Crystal & System & Theory & Remark & TS energy shift, covered minus clean surface, gas-referenced [eV] \\
\hline
reaction Ti(N(CH3)2)2Cl2* → Ti(N(CH3)2)Cl2* + N(CH3)2* on Si-terminated C54-TiSi2(111) precovered with 17.6 Si per nm² & 1.36 nm² cell & RPBE//rev-vdW-DF2 & the layer has a lower arrangement that the search missed; the saddle has no imaginary mode on a rigid slab; counts from the reactant's rearranged layer; the search may have missed a lower arrangement of the layer; DFT didn't follow the whole path; it binds differently on the clean surface & 0.42 \\
the reaction Ir(C2H4)* → Ir* + C2H4* on Ir(111) precovered with 3.9 I per nm² & 1.03 nm² cell & optB88-vdW//rev-vdW-DF2 & the same calculation in rev-vdW-DF2 missed its lab check on clean surfaces' barriers; the clean surface was searched harder than the layer; DFT didn't follow the whole path & 0.11 \\
the reaction MoCl2* → MoCl* + Cl* on Mo(110) precovered with 7.1 N per nm² & 1.12 nm² cell & RPBE//rev-vdW-DF2 & the saddle has no imaginary mode on a rigid slab; the layer rearranges into a higher form than its reference, and a lower one may exist & 0.35 \\
reaction Ni(iPr-amd)2* → Ni(CH3CH(CH2)NC(CH3)NCH(CH3)CH3)(iPr-amd)* + H* on Al/Ni-terminated NiAl(110) precovered with 7.3 CH3 per nm² & 1.64 nm² cell, iPr-amd: N,N'-diisopropylacetamidinate & rev-vdW-DF2 & this method missed its lab check on clean surfaces' barriers; the clean surface was searched harder than the layer; it binds differently on the clean surface & 1.88 \\
reaction H2* → 2 H* on Ru(0001) precovered with 1.3 cymene per nm² & 1.59 nm² cell, cymene: p-cymene & RPBE//rev-vdW-DF2 & the clean surface's cell may differ in width; the top lies below the separated reactants or products & 0.04 \\
reaction Rh(acac)3* → Rh(CH3C(O)CHC(CH2)O)(acac)2* + H* on Rh(111) precovered with 15.9 Si per nm² & 1.57 nm² cell, acac: acetylacetonate & RPBE//rev-vdW-DF2 & it binds differently on the clean surface; the clean surface's cell may differ in width & 0.67 \\
the reaction Al(CH3)3* → Al(CH3)2* + CH3* on Al-terminated θ-CuAl2(001) precovered with 2.2 acac per nm² & 1.83 nm² cell, acac: acetylacetonate & r2SCAN+rVV10//rev-vdW-DF2 & the same calculation in rev-vdW-DF2 missed its lab check on clean surfaces' barriers; the layer has a lower arrangement that the search missed; the layer rearranges into a higher form than its reference, and a lower one may exist; the barrier may be too low, as DFT didn't follow the whole path; getting through the layer probably has a higher barrier; it binds differently on the clean surface; the clean surface's cell may differ in width & 1.36 \\
bond cleavage in MoOCl4* forming MoCl4* + O* on Si-terminated tetragonal MoSi2(112) after preadsorption of 12.1 O atoms nm⁻² & 1.24 nm² cell & RPBE//rev-vdW-DF2 & the layer has a lower arrangement that the search missed; the barrier may be too high, as the path starts above the reactants' lowest state; the surface itself rearranges; may include a further rebuilding of the surface; it binds differently on the clean surface; the clean surface's value is doubtful & 2.48 \\
formation of SiHCl2* and H* from SiH2Cl2* on the Co/Si-terminated CoSi(100) slab with Cl preadsorbed at an areal density of 8.5 nm⁻² & 1.17 nm² cell & RPBE//rev-vdW-DF2 & the surface itself rearranges; getting through the layer probably has a higher barrier; it binds differently on the clean surface; the top lies below the separated reactants or products & 2.52 \\